| compound | space group | system | functional | remark | result |
|---|---|---|---|---|---|
| tetragonal NiK3O2 | P4_2/mnm | neutral potassium vacancy (12-fold site), supercell of 24 atoms | r²SCAN+rVV10 | - | total spin moment m_s of the cell 5 Bohr magnetons; maximum atom-resolved spin moment 1.083 Bohr magnetons |
| EuHgGeSe4 | Ama2 | Al substituting for Ge, 1 in 4 | r2SCAN | - | total spin moment m_s of the cell 27 Bohr magnetons; maximum atom-resolved spin moment 6.756 Bohr magnetons |
| trigonal Al2In2P3As | P3m1 | silicon atom occupying an aluminum lattice site (next to 1 As and 3 P), 1 out of 8 | r2SCAN | doubtful: the moment doesn't fit the electron count, so bands are partly filled on this k-mesh | total spin moment m_s of the cell 0.556 Bohr magnetons; maximum atom-resolved spin moment 0.115 Bohr magnetons |
| trigonal Sn3TiS6Se2 | P-3m1 | neutral sulfur vacancy (site 3 of 3), supercell of 36 atoms | r²SCAN+D3(BJ) | - | total spin moment m_s of the cell 1.911 Bohr magnetons; maximum atom-resolved spin moment 0.535 Bohr magnetons |
| Na3NpO4 | Fmmm | - | HISS | - | total spin moment m_s of the cell 8 Bohr magnetons; maximum atom-resolved spin moment 1.783 Bohr magnetons |
| triclinic Nb3Fe3SO11 | P1 | short dopant–dopant distance | r2SCAN | not the ground state | total spin moment m_s of the cell 28 Bohr magnetons; maximum atom-resolved spin moment 4.043 Bohr magnetons |
| trigonal Ga2MnTa3C2 | P3m1 | - | PBEsol | doubtful | total spin moment m_s of the cell 4.487 Bohr magnetons |
| rhombohedral CsICl6 | R-3m | selenium atom occupying a chlorine lattice site, 1 out of 24 | PBEsol | - | total spin moment m_s of the cell 1 Bohr magnetons; maximum atom-resolved spin moment 0.347 Bohr magnetons |
| monoclinic Al4MgO7 | C2/c | neutral native aluminum interstitial, supercell of 48 atoms | r²SCAN+D3(BJ)-ATM | - | total spin moment m_s of the cell 1 Bohr magnetons; maximum atom-resolved spin moment 0.091 Bohr magnetons |
| orthorhombic VYO4 | Cmcm | lead atom occupying an yttrium lattice site, 1 out of 6 | r2SCAN | - | total spin moment m_s of the cell 1 Bohr magnetons; maximum atom-resolved spin moment 0.198 Bohr magnetons |
| rhombohedral Al5Ga3P4As4 | R3m | neutral aluminum vacancy (site 3 of 5), supercell of 48 atoms | mTASK | - | total spin moment m_s of the cell 2.975 Bohr magnetons; maximum atom-resolved spin moment 0.347 Bohr magnetons |
| orthorhombic TaK3Se2Po2 | Fmm2 | iodine atom occupying a polonium lattice site, 1 out of 8 | TASK | - | total spin moment m_s of the cell 1 Bohr magnetons; maximum atom-resolved spin moment 0.784 Bohr magnetons |
| wolframite-type MoZnO4 | - | germanium atom occupying an oxygen lattice site (2-fold site), dopant: Ge, 12.5% | LDA | - | total spin moment m_s of the cell 1.983 Bohr magnetons; maximum atom-resolved spin moment 1.293 Bohr magnetons |
| triclinic H2InAsO5 | P-1 | tin atom occupying an arsenic lattice site, 1 out of 4 | r2SCAN | - | total spin moment m_s of the cell 1 Bohr magnetons; maximum atom-resolved spin moment 0.653 Bohr magnetons |
| orthorhombic AlGa5As4Sb2 | Pmm2 | neutral arsenic vacancy (site 2 of 4), supercell of 24 atoms | r²SCAN+D4 | doubtful | total spin moment m_s of the cell 0.333 Bohr magnetons; maximum atom-resolved spin moment 0.042 Bohr magnetons |
| monoclinic Si2CN4 | Pc | niobium atom occupying a silicon lattice site, 1 out of 8 | PBEsol | doubtful: it relaxed to a cell whose proportions differ from the given one's by over 8% | total spin moment m_s of the cell 1 Bohr magnetons; maximum atom-resolved spin moment 0.440 Bohr magnetons |
| hexagonal Al2O3 | P6_3/mmc | neutral aluminum vacancy (6-fold site), supercell of 40 atoms | GAM | - | total spin moment m_s of the cell 2.998 Bohr magnetons; maximum atom-resolved spin moment 0.422 Bohr magnetons |
| monoclinic CsH4AlO2F4 | C2/c | neutral hydrogen vacancy (site 2 of 2), supercell of 24 atoms | PBEsol | - | total spin moment m_s of the cell 1 Bohr magnetons |
| monoclinic Bi2Sr4O | P2_1/m | neutral native bismuth interstitial, supercell of 28 atoms | vdW-DF-C09 | doubtful: the moment doesn't fit the electron count, so bands are partly filled on this k-mesh | total spin moment m_s of the cell 0.546 Bohr magnetons; maximum atom-resolved spin moment 0.158 Bohr magnetons |
| trigonal ZnVSrF6 | P312 | neutral fluorine vacancy, supercell of 27 atoms | SOGGA | - | total spin moment m_s of the cell 8 Bohr magnetons; maximum atom-resolved spin moment 2.433 Bohr magnetons |
| BaCoSO | P21/m | Sr substituting for Ba, 1 in 8 | r2SCAN | - | total spin moment m_s of the cell 0.000 Bohr magnetons; maximum atom-resolved spin moment 2.276 Bohr magnetons |
| monoclinic KC2N2I | C2/m | neutral nitrogen vacancy, supercell of 24 atoms | TASK | - | total spin moment m_s of the cell 1 Bohr magnetons; maximum atom-resolved spin moment 0.524 Bohr magnetons |
| MgSc2MoO6 | R3 | neutral Sc interstitial, 40-atom cell | WC | - | total spin moment m_s of the cell 9 Bohr magnetons; maximum atom-resolved spin moment 1.954 Bohr magnetons |
| trigonal In4P3As | P3m1 | tin atom occupying an indium lattice site (site 4 of 8), 1 out of 24 | r2SCAN | doubtful | total spin moment m_s of the cell 0.481 Bohr magnetons; maximum atom-resolved spin moment 0.070 Bohr magnetons |